| formula | symmetry | system | measured | functional | remark | result |
|---|---|---|---|---|---|---|
| spinel ZnGa2O4 | Fd-3m, cubic | Zn interstitial (Zn_i), in the growth that favours it most | - | r²SCAN with HSE06 band edges | further charges may be stable | formation energy with Fermi level at valence band top (charge +1) 1.08 eV |
| GeBi2Te4 on Cu2WS4 | - | - | - | r²SCAN+rVV10 | - | interface dipole -0.048 eV |
| AgAuSe | Cmcm | - | - | DFT-r2SCAN | - | field gradient Vzz (Au) -38.4 ×10²¹ V/m²; field gradient's asymmetry (Au) 0.34; quadrupole coupling size (Au) 508 MHz; highest NQR line (Au) 259 MHz |
| triclinic C9H5N | P-1, triclinic | - | - | r²SCAN+rVV10 | - | mean Bader charge (H) 0.10 e |
| tetragonal Sc2MgFeC | P4/mmm, tetragonal | - | - | DFT-r2SCAN | - | Neel temperature 277 K; mean field temperature 611 K; Curie Weiss temperature -787 K; magnon bandwidth 195 meV; fastest magnon speed 130 km/s; slowest magnon speed 35 km/s |
| orthorhombic CaTi2O5 | Pbam, orthorhombic | vacancy on the Ca sublattice (V_Ca) | - | r²SCAN with HSE06 band edges | further charges may be stable | transition level above valence band (+4/+2) 0.81 eV; transition level below conduction band (+4/+2) 3.48 eV; transition level above valence band (+2/0) 1.35 eV; transition level below conduction band (+2/0) 2.94 eV; transition level above valence band (0/-2) 1.39 eV; transition level below conduction band (0/-2) 2.90 eV |
| Ba4Ga2O7 | P21/c | Cl on O's site, site 4e at 0.01 0.66 0.18, in the growth that favours it most | - | r²SCAN with HSE06 band edges | - | formation energy with Fermi level in mid gap 0.75 eV |
| tetragonal PdIrO4 | I4_1md, tetragonal | - | - | DFT-r2SCAN | - | field gradient Vzz (Ir) -20.3 ×10²¹ V/m²; field gradient's asymmetry (Ir) 0.64; quadrupole coupling size (Ir) 400 MHz; highest NQR line (Ir) 214 MHz |
| orthorhombic La5IrAg2 | Pbam, orthorhombic | 193Ir Mössbauer resonance | - | DFT-r2SCAN | - | quadrupole splitting (Ir) 7.33 mm/s; field gradient Vzz (Ir) 47.5 ×10²¹ V/m²; field gradient's asymmetry (Ir) 0.01 |
| InAl4Sb5 | Imm2 | - | - | r²SCAN with spin–orbit coupling | - | undoped Seebeck coefficient (600 K) -139 μV/K |
| LaFeCoAs2 | I-4m2 | - | - | r²SCAN with spin–orbit coupling | - | orbital moments (spins along c, Fe) 0.064 μB |
| InAlS3 | Cmc21 | - | - | r²SCAN and r²SCAN+rVV10 | signs depend on the cell's orientation | ions' part of the Pockels coefficient (r33) -0.27 pm/V |
| Fm-3m Co(111) on F-43m BP(111)B | - | - | - | r²SCAN+rVV10 | this method failed a lab check: work of separation | work of separation 2.61 J/m² |
| tetragonal V2CuAu | P4mm, tetragonal | - | - | DFT-r2SCAN | - | field gradient Vzz (Au) -14.1 ×10²¹ V/m²; field gradient's asymmetry (Au) 0.00 |
| Cu2HgSiS4 | Pmn21 | - | - | GW (G0W0 from r²SCAN) | - | theoretical band gap 1.6 eV |
| tetragonal Sc3FeCo2 | P4/mmm, tetragonal | - | - | r²SCAN with spin–orbit coupling | - | orbital moments (spins along c, Fe) 0.078 μB; orbital moments (spins along a, Fe) 0.067 μB |
| tetragonal Sr2GaTaO6 | I4/m, tetragonal | substitutional Ho impurity at the Sr site (Ho_Sr), in the growth that favours it most | - | r²SCAN with HSE06 band edges | further charges may be stable | formation energy with Fermi level in mid gap 0.46 eV |
| monoclinic Y2Mo4O15 | P2_1/c, monoclinic | at 300 K | - | DFT-r2SCAN | - | lattice thermal conductivity 1.4 W/(m K); isotopically pure lattice thermal conductivity 1.5 W/(m K); lattice thermal conductivity in 100 nm grains 1.2 W/(m K); lattice thermal diffusivity 0.75 mm²/s; heat capacity weighted anharmonic linewidth percent of frequency 3.1 |
| trigonal SbTe | P-3m1, trigonal | electron transport | - | r²SCAN with spin–orbit coupling | The undoped crystal's own electrons and holes change the coefficient by 10 μV/K or more up to 10¹⁹ per cm³ at 300 K, up to 10²⁰ at 600 K and up to 10²⁰ at 900 K, and the second set's often at heavier doping and lower temperature too. Those values, of which some even have their sign reversed, hang on the overlap, and on giving electrons and holes the same relaxation time. r2SCAN can close a real gap. HSE06 gives these bands no gap | Seebeck coefficient at 600 K (doping 1e+19 per cm³) 47 μV/K |
| monoclinic Fe3Ga2 | C2/m, monoclinic | - | - | DFT-r2SCAN | - | electrons per atom (filled shells, Fe 3d) 6.8; band centre from the Fermi level (filled shells, Fe 3d) -2.66 eV; electrons per atom (filled shells, Ga 4s) 1.2; band centre from the Fermi level (filled shells, Ga 4s) -7.48 eV; electrons per atom (filled shells, Ga 4p) 2.6; band centre from the Fermi level (filled shells, Ga 4p) -4.24 eV |
| tetragonal La2CrPdAs2O2 | P-4m2, tetragonal | - | - | DFT-r2SCAN | - | universal anisotropy index 0.45 |
| monoclinic Ba8Au2S | C2/m, monoclinic | 197Au Mössbauer resonance | - | DFT-r2SCAN | - | quadrupole splitting (Au) -0.66 mm/s; field gradient Vzz (Au) -6.17 ×10²¹ V/m²; field gradient's asymmetry (Au) 0.22 |
| TiSn2O4 | P42/mbc | interstitial Ti, in the growth that favours it most | - | r²SCAN with HSE06 band edges | - | formation energy with Fermi level at valence band top (charge +4) -0.67 eV; formation energy with Fermi level at valence band top (charge +3) 0.73 eV |
| apatite-type Sr10(PO4)6S | - | at 300 K | - | DFT-r2SCAN | - | median lifetime (heat carriers) 3.4 ps |
| α-LiSiON | - | - | - | DFT-r2SCAN | - | switching barrier upper bound 185 meV/atom; polar well depth upper bound 185 meV/atom; ideal switching field upper bound 56.9 MV/cm |
| monoclinic C7H6AuCl3N2 | Cc, monoclinic | - | - | r²SCAN+rVV10 | - | field gradient Vzz (Au) 7.60 ×10²¹ V/m²; field gradient's asymmetry (Au) 0.46; quadrupole coupling size (Au) 101 MHz; highest NQR line (Au) 52.0 MHz |
| AuGa4S7 | Pmn21 | - | - | r²SCAN+rVV10 | - | field gradient Vzz (Au) -32.1 ×10²¹ V/m²; field gradient's asymmetry (Au) 0.90; quadrupole coupling size (Au) 425 MHz; highest NQR line (Au) 240 MHz |
| zircon LuVO4 | - | on the r2SCAN structure | band gap = 3.8 eV (single crystal) | G0W0 from HSE06 | - | theoretical band gap 5.3 eV |
| eulytite-type Bi4Ge3O12 | - | substitutional Ni impurity at the Ge site (Ni_Ge) | - | r²SCAN with HSE06 band edges | further charges may be stable | transition level below conduction band (-2/-3) 0.53 eV |
| orthorhombic Ba2CaIr | Immm, orthorhombic | 193Ir Mössbauer resonance | - | r²SCAN+rVV10 | - | quadrupole splitting (Ir) 1.84 mm/s; field gradient Vzz (Ir) 11.7 ×10²¹ V/m²; field gradient's asymmetry (Ir) 0.30 |
| I-42d MgSiAs2(001) on I-42d MgGeAs2(001), fit 2 | - | - | - | r²SCAN+rVV10 with dielectric-dependent hybrid r²SCAN band edges | not checked against measurements | conduction offset (film less substrate) 0.09 eV |
| rhombohedral AlN | R3m, rhombohedral | - | - | DFT-r2SCAN | signs depend on the cell's orientation | Pockels coefficient (r13) 0.51 pm/V; Pockels coefficient (r51) 0.43 pm/V; Pockels coefficient (r22) -0.13 pm/V |